According to r2SCAN, a complex of added chlorine and a trivalent carbon center (back-bonded to three Si) near the interface in SiO2-covered polar-face 4H-SiC (in the 4H-SiC, 0.9 Å away from interface 2 with SiO2, C face (000-1)) (remark: one site in one model; the site was built around H, so may be tight; a lower structure may be missing; not checked against measurements) has an Eb(Cl) at constant q = 0 (vs. free Cl atom, Eb > 0 means bound) of 0.72 eV, an energy released on capture of an isolated chlorine atom from vacuum (EF − EV = 0 in 4H-SiC) of 0.72 eV, an E_bind(Cl) (isolated-atom reference, exothermic positive, EF at midgap of 4H-SiC) of 0.72 eV and an E_bind(Cl) (isolated-atom reference, exothermic positive, EF = E_CBM of 4H-SiC) of -0.40 eV.